optB88-vdW//rev-vdW-DF2 predicts that CH₃CNCH₃ on Ru(101̄1) (remark: the same calculation in rev-vdW-DF2 missed its lab check) has an E_form (ref. CH₄(g), NH₃(g), H₂(g)) of 1.21 eV.